DFT results

[r²SCAN] Ba2AuP in R3m: shear modulus (VRH average) = 13.67 GPa, Hill Young's modulus E_H = 35.11 GPa, elastic constant C11 = 46.01 GPa, elastic constant C12 = 20.22 GPa, elastic constant C13 = 16.66 GPa
[PET-OMAD-S (machine-learned potential)] Cu3NbTe4 in I-42m: shear modulus (VRH average) = 10.91 GPa, Hill Young's modulus E_H = 30.91 GPa, elastic constant C11 = 71.46 GPa, elastic constant C12 = 56.95 GPa, elastic constant C13 = 56.03 GPa, elastic constant C33 = 71.85 GPa
[PET-MAD-S 1.6 (machine-learned potential)] PbIrBa in P4/nmm: shear modulus (VRH average) = 13.08 GPa, Hill Young's modulus E_H = 34.33 GPa, elastic constant C11 = 71.63 GPa, elastic constant C12 = 10.62 GPa, elastic constant C13 = 20.45 GPa, elastic constant C33 = 37.16 GPa
[MACE-MPA-0 (machine-learned potential)] TaVS4 in P-1: shear modulus (VRH average) = 43.02 GPa, Hill Young's modulus E_H = 103.1 GPa, maximum zone-centre phonon frequency ω_max of the modelled cell = 398.6 cm⁻¹, E − E(P2/c ordering) = 5.047 meV per atom, Poisson's ratio (Voigt–Reuss–Hill average) = 0.198, longitudinal wave velocity of the polycrystalline aggregate = 4.643 km/s
[r²SCAN+D3(BJ)] TeSe2 in C2: shear modulus (VRH average) = 12.76 GPa, Hill Young's modulus E_H = 31.66 GPa, Poisson's ratio (Voigt–Reuss–Hill average) = 0.240
[PET-OMat-S (machine-learned potential)] Hf2RhCu3Al2 in P3m1: shear modulus (VRH average) = 61.51 GPa, Hill Young's modulus E_H = 160.5 GPa, elastic constant C11 = 220.6 GPa, elastic constant C12 = 104.7 GPa, elastic constant C13 = 86.00 GPa, elastic constant C33 = 240.6 GPa
[MACE-MPA-0 (machine-learned potential)] Pb7Sn2 in P-31m: shear modulus (VRH average) = 9.57 GPa, Hill Young's modulus E_H = 26.70 GPa, elastic constant C11 = 57.83 GPa, elastic constant C12 = 35.80 GPa, elastic constant C13 = 32.95 GPa, elastic constant C33 = 61.38 GPa
[PET-OMat-S (machine-learned potential)] VPdN2 in I-42d: shear modulus (VRH average) = 23.55 GPa, Hill Young's modulus E_H = 67.60 GPa, elastic constant C11 = 200.2 GPa, elastic constant C12 = 167.8 GPa, elastic constant C13 = 150.8 GPa, elastic constant C33 = 220.5 GPa